formula & system & method & remark & result \\
\hline
As-vacancy defect close to the HfO$_{2}$-on-GaAs(001) interface (GaAs termination: Ga) & 4.7 Å into the GaAs from interface 1, the upper cation-terminated (001) face of GaAs against HfO$_{2}$, site bonded to 4 Ga & r2SCAN meta-GGA & one site in one model; one charge is only metastable; the defect moves or rebonds away from this site; not converged with the cell's size; the same calculation in HSE06 missed its lab check & (-1/-2) charge transition level above the VBM of GaAs 0.89 eV \\
O-vacancy defect close to the Al$_{2}$O$_{3}$-on-GaAs(001) interface (GaAs termination: As) & depth 5.9 Å into a-Al$_{2}$O$_{3}$ above interface 1, the upper GaAs(001) face with As termination, bonded to 3 Al & HSE06 hybrid DFT & one site in one model; one charge is only metastable; includes a wider rearrangement of the stack; not converged with the cell's size; a lower structure may be missing; this method missed its lab check & (+2/0) charge transition level above the VBM of GaAs -0.59 eV; thermodynamic transition level (+2/0), energy below the conduction band edge of GaAs 1.84 eV; (+2/0) charge transition level above the VBM of amorphous Al$_{2}$O$_{3}$ 3.29 eV; (+2/0) charge transition level below the CBM of amorphous Al$_{2}$O$_{3}$ 2.14 eV \\